compound; symmetry; system; method; result
Zn₄SnP₂S₃; No. 119; sulfur vacancy (V_S); the study of a defect in DD-RSH-CAM (on r²SCAN's structures); "DD-RSH-CAM donor transition level below the conduction band minimum 1.13 eV; depth of the deepest CTL from the closest band edge (DD-RSH-CAM functional) 1.13 eV"
2H-SiC; P63mc; interstitial H; the study of a defect in DD-RSH-CAM (with r²SCAN+rVV10's lattice and size correction); "DD-RSH-CAM donor transition level below the conduction band minimum 1.55 eV; defect acceptor level above the VBM (DD-RSH-CAM) 1.88 eV; depth of the deepest CTL from the closest band edge (DD-RSH-CAM functional) 1.55 eV; E_f(H_i⁺) at the VBM (DD-RSH-CAM, relative to H₂ gas) 1.31 eV"